Calculated properties

[r²SCAN] TiCrB3 (Cmcm): maximum spin moment within an atomic sphere = 1.38 μ_B